a-In–Ga–Zn–O with cation ratio In:Ga:Zn = 10:1:1, metal with a share of the trapped electrons at an O vacancy (charge 0) | HSE06 ΔSCF on r²SCAN geometries (remark: not checked against measurements; a learned potential made the glass; some sites may ionize in a larger cell; some sites include a lasting rearrangement of the glass) | In 3d core-level shift (CLS) averaged over the 11 sites with 5 O as bonded neighbours and referenced to the mean In binding energy in the defect-free film -0.32 eV
amorphous In-Ga-Zn oxide (In:Ga:Zn = 2:1:3), In atom (with a share of the trapped electrons; neighbours O at 2.10, 2.17 and 2.28 Å; nearest metal Ga at 2.66 Å; 1.72 Å from the defect) at an O vacancy with one H 3.6 Å away (charge -1; as H on metal; the missing O was bonded to 1 In, 2 Ga and 1 Zn; the metals nearest to the vacant site are Ga at 1.3 Å, In at 1.7 Å, Zn at 2.7 Å, Ga at 3.1 Å and Zn at 3.3 Å) | r²SCAN ΔSCF (remark: not checked against measurements; a learned potential made the glass; metals trap two of the electrons, and in HSE06 such forms are almost never as stable as charge +1; without the cell's charged background, about 0.2 eV higher per unit of positive charge) | ΔE$_B$(In 3d) with respect to the pristine-film In average -0.10 eV
a-InGaO (In:Ga = 2:1), In atom (neighbours O at 2.02, 2.03, 2.10 and 2.10 Å; nearest metal Ga at 3.14 Å; 2.27 Å from the defect) at an O vacancy (charge +2; the missing O was bonded to 3 In and 1 Ga; nearest metals In at 2.3 Å, Ga at 2.4 Å, In at 2.5 Å, In at 3.2 Å and Ga at 3.5 Å) | HSE06 ΔSCF on r²SCAN geometries (remark: not checked against measurements; a learned potential made the glass; without the cell's charged background, about 0.2 eV higher per unit of positive charge) | ΔE$_B$(In 3d) with respect to the pristine-film In average 0.73 eV
a-InGaO (In:Ga = 1:2), metal with a share of the trapped electrons at interstitial H (charge -1; with two electrons trapped on metals) | r²SCAN ΔSCF (remark: not checked against measurements; a learned potential made the glass; without the cell's charged background, about 0.2 eV higher per unit of positive charge; some sites may ionize in a larger cell; some sites aren't minima in HSE06; most sites include a lasting rearrangement of the glass; most sites are probably less stable than at charge +1) | In 3d BE shift vs. the defect-free film's In mean (average of 40 In sites) -0.41 eV | ΔE$_B$(In 3d) relative to the In average in the defect-free film (minimum of 40 In sites) -0.95 eV | ΔBE(In 3d) relative to the In mean in the defect-free film (max of 40 In sites) 0.30 eV | In 3d core-level shift (CLS) averaged over the 6 sites with 3 O as bonded neighbours and referenced to the mean In binding energy in the defect-free film -0.28 eV | In 3d core-level shift (CLS) averaged over the 22 sites with 4 O as bonded neighbours and referenced to the mean In binding energy in the defect-free film -0.42 eV | In 3d core-level shift (CLS) averaged over the 10 sites with 5 O as bonded neighbours and referenced to the mean In binding energy in the defect-free film -0.46 eV
amorphous In$_2$O$_3$, In atom (with a share of the trapped electrons; neighbours O at 2.15, 2.23, 2.26, 2.29 and 2.33 Å; nearest metal In at 3.05 Å; 2.22 Å from the defect) at an O vacancy holding one H (charge -1; as H on metal; the missing O was bonded to 4 In; nearest metals In at 1.9 Å, In at 2.2 Å, In at 2.4 Å, In at 2.4 Å and In at 3.4 Å) | LAK ΔSCF on r²SCAN geometries (remark: not checked against measurements; a learned potential made the glass; it may ionize in a larger cell; metals trap two of the electrons, and in HSE06 such forms are almost never as stable as charge +1; includes a lasting rearrangement of the glass; without the cell's charged background, about 0.2 eV higher per unit of positive charge) | ΔE$_B$(In 3d) with respect to the pristine-film In average -0.73 eV
a-In–Ga–Zn–O with cation ratio In:Ga:Zn = 4:1:1, In atom (with a share of the trapped electrons; neighbours O at 2.20, 2.21, 2.23 and 2.34 Å; nearest metal Ga at 2.82 Å; 4.95 Å from the defect) at an O vacancy holding one H (charge -1; as H on metal; the missing O was bonded to 2 In, 1 Ga and 1 Zn; nearest metals Zn at 2.0 Å, In at 2.2 Å, In at 2.3 Å, Ga at 2.5 Å and Ga at 3.3 Å) | LAK ΔSCF on r²SCAN geometries (remark: not checked against measurements; a learned potential made the glass; it may ionize in a larger cell; metals trap two of the electrons, and in HSE06 such forms are almost never as stable as charge +1; without the cell's charged background, about 0.2 eV higher per unit of positive charge) | ΔE$_B$(In 3d) with respect to the pristine-film In average -0.31 eV
amorphous In-Ga oxide (In:Ga = 1:1), In atom (neighbours O at 2.17, 2.17, 2.20, 2.21, 2.22 and 2.30 Å; nearest metal Ga at 3.09 Å), defect-free, quenched sample 8 | LAK ΔSCF on r²SCAN geometries (remark: not checked against measurements; a learned potential made the glass) | ΔE$_B$(In 3d) with respect to the pristine-film In average -0.16 eV
a-In–Ga–Zn–O with cation ratio In:Ga:Zn = 2:1:2, metal with a share of the trapped electrons at interstitial H (charge -1; with two electrons trapped on metals) | LAK ΔSCF on r²SCAN geometries (remark: not checked against measurements; a learned potential made the glass; without the cell's charged background, about 0.2 eV higher per unit of positive charge; most sites may ionize in a larger cell; some sites aren't minima in HSE06; most sites include a lasting rearrangement of the glass; most sites are probably less stable than at charge +1) | In 3d BE shift vs. the defect-free film's In mean (average of 34 In sites) -0.51 eV | ΔE$_B$(In 3d) relative to the In average in the defect-free film (minimum of 34 In sites) -1.04 eV | ΔBE(In 3d) relative to the In mean in the defect-free film (max of 34 In sites) 0.04 eV | In 3d core-level shift (CLS) averaged over the 8 sites with 3 O as bonded neighbours and referenced to the mean In binding energy in the defect-free film -0.47 eV | In 3d core-level shift (CLS) averaged over the 16 sites with 4 O as bonded neighbours and referenced to the mean In binding energy in the defect-free film -0.61 eV | In 3d core-level shift (CLS) averaged over the 9 sites with 5 O as bonded neighbours and referenced to the mean In binding energy in the defect-free film -0.34 eV
a-In–Ga–Zn–O with cation ratio In:Ga:Zn = 2:3:1, In atom (neighbours O at 2.08, 2.08, 2.12, 2.16 and 2.23 Å; nearest metal Ga at 3.08 Å; 2.07 Å from the defect) at an O vacancy (charge +2; the missing O was bonded to 2 In and 1 Ga; nearest metals In at 2.1 Å, In at 2.4 Å, Ga at 2.8 Å, Ga at 3.1 Å and Zn at 3.3 Å) | HSE06 ΔSCF on r²SCAN geometries (remark: not checked against measurements; a learned potential made the glass; includes a lasting rearrangement of the glass; without the cell's charged background, about 0.2 eV higher per unit of positive charge) | ΔE$_B$(In 3d) with respect to the pristine-film In average 0.22 eV
a-InZnO (In:Zn = 2:1), In atom (neighbours O at 2.02, 2.27, 2.27 and 2.30 Å; H at 1.77 Å; nearest metal In at 3.01 Å; 1.77 Å from the defect) at an O vacancy holding one H (charge -1; as H on metal; the missing O was bonded to 3 In and 1 Zn; nearest metals In at 1.8 Å, In at 2.3 Å, Zn at 2.7 Å, In at 3.7 Å and In at 3.8 Å) | r²SCAN ΔSCF (remark: not checked against measurements; a learned potential made the glass; it may ionize in a larger cell; metals trap two of the electrons, and in HSE06 such forms are almost never as stable as charge +1; without the cell's charged background, about 0.2 eV higher per unit of positive charge) | ΔE$_B$(In 3d) with respect to the pristine-film In average 0.32 eV
a-In–Ga–Zn–O with cation ratio In:Ga:Zn = 5:1:6, In atom (with a share of the trapped electrons; neighbours O at 2.10, 2.10 and 2.19 Å; nearest metal In at 3.02 Å; 1.81 Å from the defect) at an O vacancy (charge 0; the missing O was bonded to 2 In and 2 Zn; nearest metals In at 1.8 Å, In at 1.9 Å, Zn at 2.0 Å, Zn at 2.6 Å and Ga at 3.7 Å) | HSE06 ΔSCF on r²SCAN geometries (remark: not checked against measurements; a learned potential made the glass) | ΔE$_B$(In 3d) with respect to the pristine-film In average -0.80 eV
a-InZnO (In:Zn = 5:1), In atom (with a share of the trapped electrons; neighbours O at 2.10, 2.25, 2.25, 2.44 and 2.44 Å; nearest metal In at 2.78 Å; 3.85 Å from the defect) at interstitial H (charge -1; as a hydroxyl; nearest metals In at 2.7 Å, In at 2.7 Å, In at 2.9 Å, In at 3.3 Å and In at 3.3 Å) | LAK ΔSCF on r²SCAN geometries (remark: not checked against measurements; a learned potential made the glass; metals trap two of the electrons, and in HSE06 such forms are almost never as stable as charge +1; includes a lasting rearrangement of the glass; without the cell's charged background, about 0.2 eV higher per unit of positive charge) | ΔE$_B$(In 3d) with respect to the pristine-film In average -0.15 eV